Computed values

We ran RPBE//rev-vdW-DF2 on the reaction CHCHCHCCHCHC* + O* → CCHCHCCHCHC* + OH* on Rh(211) and found that its activation barrier from the separately adsorbed reactants is 1.64 eV.
When the reaction Ti(C₂H₅)I₃* + H* → TiI₃* + C₂H₆* on Al-terminated Al₃Ti(110) is calculated with RPBE//rev-vdW-DF2, the activation barrier from the separately adsorbed reactants is 0.68 eV.
We ran optB88-vdW//rev-vdW-DF2 on the reaction Ru(Me-amd)2(CO)2* + O* → Ru(Me-amd)2(CO)* + CO2* on Ru(10-15) (Me-amd: N,N'-dimethylacetamidinate) (remark: the same calculation in rev-vdW-DF2 missed its lab check; only an estimate, as no saddle converged) and found that its activation barrier from the separately adsorbed reactants is 1.99 eV.
We ran RPBE//rev-vdW-DF2 on the reaction MoCl5* + Al* → MoCl4* + AlCl* on Mo(321) (remark: the barrier may be far too high, as the path may not begin at the reactant's lowest pose) and found that its activation barrier from the separately adsorbed reactants is 0.64 eV.
We ran RPBE//rev-vdW-DF2 on the reaction SiH4* + Cl* → SiH3* + HCl* on Ni-terminated δ-Ni2Si(100) (axes b < a < c) and found that its activation barrier from the separately adsorbed reactants is 1.01 eV.
When the step from cyclo[C(CHCH)CHCHCHCH]* and O* (initial state) to cyclo[C(CHC)CHCHCHCH]* and OH* (final state) on the Ir(111) facet is calculated with RPBE//rev-vdW-DF2, the activation barrier from the separately adsorbed reactants is 1.42 eV.
When formation of NH₂* and HI* from NH₃* and I* on Al-terminated γ-TiAl(110) is calculated with rev-vdW-DF2 (remark: this method missed its lab check; a lower minimum lies just before the saddle; only an estimate, as no saddle converged), the activation barrier from the separately adsorbed reactants is 1.73 eV.
When the reaction AlI* + H* → Al* + HI* on Al/Rh-terminated RhAl(110) is calculated with RPBE//rev-vdW-DF2 (remark: probably too high; only an estimate, as no saddle converged), the activation barrier from the separately adsorbed reactants is 2.24 eV.